{"compound": "amorphous SiO₂ surface bearing 4.1 OH groups per nm²", "system": "H2 adsorbed on a full inhibitor layer of octylphosphonic acid (bound by OctPO3H2 + OH* → PC8H18O3* + H2O; 4.1 per nm²), 1.45 nm² cell, gas at 10 Pa", "method": "transition-state theory on r²SCAN+rVV10", "remark": "this method missed its lab check on layers' densities and losses; one patch of a glass that a learned potential made; the reference surface relaxed to a lower form; the slab has a lower form", "log10 of the equilibrium fractional coverage by the intact molecule, ignoring reactions (250 °C)": -8.6}
{"compound": "clean Ru(0001)", "system": "H2O adsorbed on a full inhibitor layer of butanoic acid (bound by nPrCOOH → C4H7O2* + ½ H2; 6.3 per nm²), 1.57 nm² cell, gas at 10 Pa", "method": "transition-state theory on optB88-vdW//r²SCAN+rVV10", "remark": "r2SCAN+rVV10 missed its lab check on layers' densities and losses; includes a rearrangement of the surface", "log10 of the equilibrium fractional coverage by the intact molecule, ignoring reactions (250 °C)": -5.8}